Calculated properties

| formula | symmetry | theory | result |
|---|---|---|---|
| RaCl$_{2}$·H$_{2}$O | Pnma | r²SCAN | average Bader charge of Ra 1.68 e; average Bader charge of O -1.24 e; average Bader charge of H 0.61 e; average Bader charge of Cl -0.82 e |
| L12 Pt3Cu | Pm-3m | r²SCAN | average Bader charge of Pt -0.17 e; average Bader charge of Cu 0.51 e |
| K$_{2}$Co$_{3}$(P$_{2}$O$_{7}$)$_{2}$·2H$_{2}$O | P2$_{1}$/c | r2SCAN+U | average Bader charge of K 0.89 e; average Bader charge of Co 1.50 e; average Bader charge of H 0.64 e; average Bader charge of P 3.86 e; average Bader charge of O -1.52 e |
| Co7 Cu2 Zr3 | R$\bar{3}$m | r²SCAN | average Bader charge of Zr 1.53 e; average Bader charge of Co -0.52 e; average Bader charge of Cu -0.47 e |
| In3 Te8 Ti1 Y3 | R$\bar{3}$m | r2SCAN+rVV10 | average Bader charge of Y 1.81 e; average Bader charge of In 0.61 e; average Bader charge of Ti 1.53 e; average Bader charge of Te -1.10 e |
| Tl$_{3}$AsS$_{4}$ fangite | - | r2SCAN+rVV10 | average Bader charge of Tl 0.62 e; average Bader charge of As 1.17 e; average Bader charge of S -0.76 e |
| La2Pd5Zn12 | R-3m | r²SCAN | average Bader charge of La 1.50 e; average Bader charge of Pd -0.60 e; average Bader charge of Zn 0.00 e |
| Ba3 Pd2 Sb4 | C2/m | r2SCAN+rVV10 | average Bader charge of Ba 1.31 e; average Bader charge of Pd -0.73 e; average Bader charge of Sb -0.62 e |
| Ag2 Au6 Zn1 | P4$_{2}$/mnm | r²SCAN | average Bader charge of Ag 0.23 e; average Bader charge of Au -0.19 e; average Bader charge of Zn 0.65 e |
| Au1 Hf1 Pt1 | I4mm | r²SCAN | average Bader charge of Hf 1.95 e; average Bader charge of Pt -1.11 e; average Bader charge of Au -0.83 e |
| LaYCu2O2Se2 | P4mm | r²SCAN | average Bader charge of La 2.02 e; average Bader charge of Y 2.17 e; average Bader charge of Cu 0.35 e; average Bader charge of O -1.38 e; average Bader charge of Se -1.06 e |
| Ca2LaAg2Al7 | R-3m | r²SCAN | average Bader charge of Ca 1.27 e; average Bader charge of La 1.44 e; average Bader charge of Ag -1.32 e; average Bader charge of Al -0.19 e |
| Cr1 Mn3 O24 P6 Te2 | P1 | r2SCAN+U | average Bader charge of Mn 1.71 e; average Bader charge of Cr 2.02 e; average Bader charge of P 3.88 e; average Bader charge of Te 2.57 e; average Bader charge of O -1.48 e |
| Pd13 Te2 | P$\bar{1}$ | r²SCAN | average Bader charge of Pd -0.07 e; average Bader charge of Te 0.46 e |
| In3 Mg1 Pt2 | Pmc2$_{1}$ | r²SCAN | average Bader charge of Mg 1.60 e; average Bader charge of Pt -1.57 e; average Bader charge of In 0.52 e |
| Cd7 P10 | Fdd2 | r²SCAN | average Bader charge of Cd 0.65 e; average Bader charge of P -0.45 e |